Calculated properties

1. WSeO6 in P312: PBEsol mixing enthalpy with respect to P6322 SeO₃ and P6322 WO₃ -26.54 meV per atom